The strontium–hafnium complex (SrLa–HfLa) in hexagonal La$_2$O$_3$ (charge +1, spin 1/2, about C1 symmetry, nucleus: La with 7 O at 2.34 to 2.77 Å, 2.67 Å from the atom with the most spin) was studied in DFT-HSE06 (remark: a lower, rearranged state exists; the isotropic part lacks core polarization), where its eigenvalue of the ¹³⁹La hyperfine interaction tensor with the smallest absolute value equals -10.9 MHz, its middle eigenvalue of the ¹³⁹La hyperfine interaction tensor (ordered by absolute value) equals -15.3 MHz and its largest-magnitude principal value of the ¹³⁹La hyperfine tensor equals -15.7 MHz.